Computed values

Compound  Symmetry  Theory  Theoretical excess of the least direct gap over the band gap in GLLB-SC [eV]
FO2RbSe  Pc  GLLB-SC  0.00